crystal; symmetry; case; method; remark; volume [Å^3/atom]
BiInF6; R-3, #148; -; DFT (PBEsol); doubtful: it relaxed to a cell whose proportions differ from the given one's by over 8%; 17.8
HfB12; Fm-3m; -; PET-OMat-S (machine-learned potential); -; 7.7
Zr4GaSi; I422, #97; at 1.5 gigapascals; r2SCAN meta-GGA; -; 19.6
C4H4I2ZnN2; Imma, #74; at 6 gigapascals; PET-OMat-S+D3(BJ) (machine-learned potential); doubtful; 12.0
Cu2BaNb2O7; I4/mmm, #139; -; DFT-LDA; -; 12.4
In6Al3GaP10; Pm, #6; (100) plane strained biaxially by -1.5%; HSE06 hybrid DFT; -; 23.0
Nb2TaV2Al; C2/m, #12; -; SOGGA; -; 15.7
Mo2RhPt; Cmmm, #65; -; SevenNet-l3i5 (machine-learned potential); -; 15.3
Hf4Ir3Au; Pm, #6; -; HISS; -; 18.1
Mg2CdI6; C2/m, #12; at 4 gigapascals; HSE06+D3; -; 30.4
MnPtCo3Ni3; Amm2, #38; (010) plane strained biaxially by +1%; SevenNet-l3i5 (machine-learned potential); -; 11.8
AgAu7CuSn2; Cm, #8; -; r2SCAN meta-GGA; -; 18.7